a-InGaO (In:Ga = 2:1), Ga atom (bonded to 4 O; to 5 O without the defect; 2.59 Å from the defect) at an O vacancy (charge +2; the missing O was bonded to 1 In and 2 Ga; nearest metals Ga at 2.6 Å, In at 2.7 Å, In at 2.9 Å, Ga at 2.9 Å and Ga at 3.5 Å) by DFT (r2SCAN) (remark: not checked against measurements; a learned potential made the glass; includes a lasting rearrangement of the glass; without the cell's charged background, about 0.2 eV higher per unit of positive charge; with the core hole its sign may differ) → initial-state Ga 1s core-level shift (CLS) from the mean Ga binding energy in the defect-free film 0.06 eV, initial-state Ga 1s core-level binding energy shift relative to the same atom in the defect-free structure 0.07 eV
gaseous FeBr(CO)2, name: bromodicarbonyliron by binary-encounter-Bethe (BEB) theory on G0W0 levels//ωB97X-D3(BJ) (remark: not checked against measurements; a ground state's spin is unsure) → k_ion (Maxwellian electrons, k_BT = 2 eV) 5.8e-16 m³/s, k_ion (Maxwellian electrons, k_BT = 3 eV) 3.9e-15 m³/s, k_ion (Maxwellian electrons, k_BT = 5 eV) 2.1e-14 m³/s, k_ion (Maxwellian electrons, k_BT = 10 eV) 9.9e-14 m³/s
dissociation of an isolated ZrF4(C2H4) molecule into ZrF3(C2H4) and F⁻ upon capture of a free electron by CCSD(T)//ωB97X-D3(BJ) (remark: not checked against measurements) → thermochemical onset at 0 K 2.79 eV
the reaction SiH3Cl* → SiH3* + Cl* on Si-terminated tetragonal WSi2(112) precovered with 12.9 O per nm², 1.24 nm² cell by rev-vdW-DF2 (remark: this method missed its lab check on clean surfaces' barriers; the surface itself rearranges; may include a further rebuilding of the surface) → reverse E_a relative to isolated adsorbed products 2.03 eV, transition-state energy referenced to the vapour-phase reactant 1.15 eV
amorphous SiO2 with surface densities of 2.1 OSi(CH3)3 and 2.1 OH per nm², O atom (in O3; bonded to O, and to Si of the surface) of reacted O3 (turned into CH3O3 (with CH3 from the slab, on Si)), at a coverage of 0.69/nm² by r²SCAN on r²SCAN+rVV10 geometries (remark: one small patch, and a learned potential made the glass; the surface is metastable, as it has a lower form; other products may be lower) → Bader charge on O in the ground state -0.83 e, Bader charge of O with the core hole (hole charge included) -0.48 e, Bader electrons gained by the adsorbate upon core-hole creation (overestimates the charge transfer) 0.30
a-InZnO (In:Zn = 5:1), Zn atom (neighbours O at 1.96, 1.96, 1.96 and 2.03 Å; nearest metal In at 3.07 Å; 2.4 Å from the defect) at interstitial H (charge +1; as a hydroxyl; nearest metals Zn at 2.4 Å, In at 2.6 Å, In at 2.7 Å, In at 2.8 Å and Zn at 2.8 Å) by r²SCAN ΔSCF (remark: not checked against measurements; a learned potential made the glass; without the cell's charged background, about 0.2 eV higher per unit of positive charge) → Zn 2p binding energy relative to the average for zinc in the defect-free film 0.26 eV
anatase cell of 12 TiO2 units with 2 Mg and 4 Ta occupying Ti positions, most stable of the configurations tested, unstressed P-1 structure, axes as in ideal anatase with a ≤ b by DFT (LDA) (remark: the same calculation in r2SCAN+rVV10 missed its lab check) → fraction of the c-axis ionic permittivity due to the soft mode 0.12
In-Ga-Zn oxide (amorphous, 2:1:3 metal atomic ratio), O atom (bonded to 1 In and 3 Zn at 1.95 to 2.20 Å), quenched sample no. 4, free of defects by HSE06 on r²SCAN geometries (remark: such values missed their lab check; a learned potential made the glass) → electric quadrupole coupling constant C_Q of the O-17 nucleus -3.41 MHz
rhombohedral Sb2Te3 (R-3m), Co on Sb's site by hybrid DFT (HSE06) → d_min(Co–Te), q = -1 2.76 angstrom, displacement of Co from the lattice site in charge state -1 0.12 angstrom, d_min(Co–Te), q = -2 2.73 angstrom, displacement of Co from the lattice site in charge state -2 0.05 angstrom
a shorted capacitor of polar (Pca21) Hf0.5Zr0.5O2 (001) between Si-ended CoSi2(001) electrodes, 8 cation planes thick, ordered alloy, fluorite-type CoSi2 strained to fit the film, abrupt single-domain model, polarization counted from cubic fluorite, with 1/2 N added for each outermost cation at its top interface, polarized away from the top interface by PBEsol on r²SCAN+rVV10 geometries (remark: the same calculation in HSE06 missed its lab check; the electrode is strained by up to 5.1%) → Φ_n (P pointing away from the interface) 1.01 eV, Schottky barrier for electrons Φ_Bn (P toward the contact) 1.29 eV, hole barrier height for polarization directed away from the interface 2.99 eV, hole barrier height for polarization directed toward the interface 2.72 eV
initially bare β-Si3N4(10-10), then modified (added HF: 0.8 per nm²), recoil ejection of NH from the surface, NH with 2 N-Si bonds to the surface given 9.198 eV of translational energy straight out along the normal, its N starting 2.06 Å under the highest atom, single run in a 1.32 nm² cell at 0 K by r²SCAN molecular dynamics → sphere-integrated magnetic moment on the NH fragment after 5.15 fs 0.00 Bohr magnetons, sphere-integrated magnetic moment on the NH fragment after 11.48 fs 0.00 Bohr magnetons, sphere-integrated magnetic moment on the NH fragment after 21.35 fs 0.19 Bohr magnetons, sphere-integrated magnetic moment on the NH fragment after 34.05 fs 1.12 Bohr magnetons, sphere-integrated magnetic moment on the NH fragment after 51.27 fs 1.27 Bohr magnetons, sphere-integrated magnetic moment on the NH fragment after 71.26 fs 1.26 Bohr magnetons
perovskite BaTiO3 with 1 In for Ti and 1 Nb for Ti in 8 formula units, lowest arrangement found, stress-free, space group Cm by HSE06 on r²SCAN+rVV10 geometries (remark: not checked against measurements) → theoretical bandgap 3.56 eV
Al(Me-amd)I2 adsorbed on Al/Cu-terminated θ-CuAl2(101), Me-amd: N,N'-dimethylacetamidinate by rev-vdW-DF2 (remark: this method missed its lab check on binding energies) → G_ads (harmonic), 10 Pa, 200 °C -0.15 eV, G_ads (harmonic), 10 Pa, 300 °C 0.17 eV, G_ads (harmonic), 10 Pa, 400 °C 0.48 eV
amorphous SiO2 with one OH group to six Si (modelled as Si36O75H6), reaction Si-OH + CH3OH → Si-OCH3 + H2O of one molecule with one Si-OH bond, lowest found in a search over such bonds by r²SCAN+rVV10 (remark: this method missed its lab check on reaction energies; the glass is a bond-switching model) → ΔE_rxn (vs. free molecule + empty glass, by-product removed to the gas phase, negative = favourable) -0.18 eV
borosilicate glass (BSG) with 4 B atoms per 15 Si atoms (Si30B8O72 cell), one N2 molecule, lowest-energy site in one cell, centered 3.21 Å from the nearest atom of the pristine glass, shortest contact N–B 3.11 Å by PBE0-D3(BJ) on r²SCAN+rVV10 geometries (remark: not checked against measurements; the glass is a bond-switching model) → gas insertion energy E_ins (w.r.t. the free gas, negative for binding) -0.32 eV
wurtzite aluminum nitride (P63mc), Zr incorporated on the Al sublattice, charge 0, spin 1/2, about Cs symmetry, nucleus: N with 3 Al at 1.85 to 1.87 Å and 1 Zr at 2.13 Å, 2.13 Å from the atom with the most spin by PBEsol on HSE06 geometries → ¹⁴N Fermi contact hyperfine constant -0.32 MHz, ¹⁴N anisotropic hyperfine constant b (A∥ = a + 2b) 2.03 MHz, N↑ − N↓ in the atom's Voronoi cell 0.055 electrons
Si(NH2)2(OH)-NHSiH3 + H2O reaction in aqueous solution (Si–N cleavage, silicon nitride cluster model), neat H₂O, 4 added explicit H₂O, associative route other than the lowest-lying one located by ωB97M-V/C-PCM//B3LYP-D4 (remark: this method missed its lab check; ωB97M-V's Si-N barriers are far below those from measured etch rates) → activation free energy at 25 °C (largest rise from the reactants or any earlier minimum) 69.1 kJ/mol
CH3CH2OH* → CH2CH2OH* + H* on Mo(110) already carrying 2.9 × 10¹⁴ (CH3)3CN/cm², surface cell area 1.75 nm² by RPBE//rev-vdW-DF2 → reverse E_a relative to isolated adsorbed products 1.03 eV, transition-state energy referenced to the vapour-phase reactant 1.95 eV
nitrogen dangling bond with two Si neighbours and one Ga neighbour plus an added H atom, near the interface of Si3N4 grown on the polar faces of GaN, 1.1 Å inside the a-Si3N4 layer, measured from interface 1 with the Ga-face (0001) of GaN by hybrid DFT (HSE06) (remark: one site in one model; shallow levels aren't counted; a lower structure may be missing; a form with H as a separate proton is probably lower) → stable charge state across the GaN band gap 0.00 e
H adatom on Al/Co-terminated CoAl(110) at an initial Cl coverage of 6.6 nm⁻², surface cell area 0.91 nm² by r²SCAN+rVV10//rev-vdW-DF2 (remark: the same calculation in rev-vdW-DF2 missed its lab check on clean surfaces; the slab's lower magnetic state isn't used) → formation energy with H2(g) as the reference state -0.65 eV, change in adsorption energy relative to the clean surface (positive = weaker binding) 0.21 eV
amorphous In-Ga-Zn oxide (In:Ga:Zn = 3:1:1), O atom (bonded to 2 In and 1 Ga; 3.06 Å from the defect) at an O vacancy with one H 3.6 Å away (charge -1; as H on metal; the missing O was bonded to 3 In; the metals nearest to the vacant site are Ga at 1.7 Å, In at 1.7 Å, In at 2.3 Å, In at 3.1 Å and In at 3.1 Å) by LAK on r²SCAN geometries (remark: such values missed their lab check; a learned potential made the glass; it may ionize in a larger cell; metals trap two of the electrons, and in HSE06 such forms are almost never as stable as charge +1) → electric quadrupole coupling constant C_Q of the O-17 nucleus 4.47 MHz
a-GaZnO (Ga:Zn = 1:5), O atom (bonded to 4 Zn; 3.13 Å from the defect) at an O vacancy holding two H (charge 0; as two H on metals; the missing O was bonded to 4 Zn; nearest metals Zn at 2.0 Å, Zn at 2.1 Å, Zn at 2.4 Å, Zn at 2.8 Å and Zn at 2.9 Å) by LAK on r²SCAN geometries (remark: such values missed their lab check; a learned potential made the glass; includes a lasting rearrangement of the glass) → electric quadrupole coupling constant C_Q of the O-17 nucleus 2.01 MHz
AlTi2C (P63/mmc), phosphorus trapped by the titanium vacancy, P coordinated by 5 Ti and 7 Al, one Al displaced from its site onto the Ti sublattice, vacancy formation energy included, P from PH3 with H2 as by-product, removed Ti referenced to elemental Ti by r²SCAN+rVV10 on rescaled r²SCAN geometries (remark: not checked against measurements) → solution energy E_sol excluding zero-point energy 1.06 eV, solution energy E_sol with r²SCAN ZPE 0.85 eV
AlSc (Pm-3m), Be incorporated on the Al sublattice by RPBE on r²SCAN geometries (remark: not checked against measurements) → defect formation energy of dissolved Be, chemical potentials fixed by bulk Be and bulk Al 0.73 eV
lone W adatom on the Ti-alloyed Ta(110) surface, with Ti in 25% of top-layer sites by DFT (PBEsol) (remark: the added element's arrangement is assumed) → d_min(adatom–Ta) at the saddle point of the lowest-energy hopping path 2.41 angstrom, z_TS − z_top(clean) for the lowest-barrier hop 1.79 angstrom, atoms-in-molecules (AIM) charge at the saddle point of the minimum-barrier hop -0.56 e, absolute value of the Hirshfeld-projected spin moment on the adatom, easiest-hop TS 0.00 Bohr magnetons
wurtzite ZnO (P63mc), N on O's site next to interstitial Li, in its lowest form at each charge by DD-r²SCAN (remark: not checked against measurements) → donor level (+1/0) above E_v 1.35 eV, pressure derivative of the (+1/0) level position above the valence-band maximum -11 meV/GPa, pressure coefficient of the (+1/0) transition level relative to the conduction band, as depth below the CBM 26 meV/GPa
reaction Ni(acac)2* → Ni(CH3C(O)CHC(CH2)O)(acac)* + H* on Ni/Si-terminated NiSi(111) precovered with 7.8 Ni per nm², 1.54 nm² cell, acac: acetylacetonate by rev-vdW-DF2 → C-H separation at the saddle point for the dissociating bond 1.60 angstrom, imaginary frequency of the transition state (magnitude, rigid slab) 1065 1/cm, net atomic Bader charges summed over the adsorbate in the transition state -0.50 e, change in forward activation energy on including zero-point energy -0.16 eV
zircon-type ZrSiO4, Ge incorporated on the Zr sublattice, using elemental reference phases for the atomic chemical potentials by rev-vdW-DF2 with HSE06 band edges (remark: not checked against measurements) → formation energy (E_F = E_g/2) 8.29 eV, q minimizing the formation energy E_f(q) at E_F = E_g/2 above the VBM 0.00 e
clean (111) surface of platinum, reacted SiH2Cl2 (split into Cl2Si (on Pt) and 2 × H (on Pt)), at a coverage of 0.94/nm² by r²SCAN on r²SCAN+rVV10 geometries (remark: other products may be lower) → Φ (with adsorbate) 5.66 eV
Sr-substituted Zn0.67Mg0.33O in the zinc blende structure, with a Sr cation site fraction of 16.7%, no applied stress, one SQS realization with cell contents Zn24Mg16Sr8O48 by DFT (r2SCAN) (remark: not checked against measurements) → energy referenced to the wurtzite polymorph 32.6 meV per formula unit
rock salt AlN with Sr on 8.33% of the cation sites and Ge on 8.33% of the cation sites, stress-free, one quasi-random Al40Sr4Ge4N48 cell by r²SCAN+rVV10 → average Bader charge of Al 2.52 e, average Bader charge of Ge 2.08 e, average Bader charge of Sr 1.38 e, average Bader charge of N -2.39 e
GaAs(110) surface without adsorbates, reaction Zn(CH3)2(g) → ZnCH3* + CH3* (dissociative adsorption; ZnCH3 goes to the As atom and CH3 to the Ga atom) at two top atoms that face each other across a trough (bare Ga and bare As), 1.35 nm² surface cell by HSE06-D3(BJ)//r²SCAN+rVV10 (remark: not checked against measurements) → precursor-state adsorption energy before reaction (negative = bound) -0.82 eV, product energy referenced to the separated reactants -1.04 eV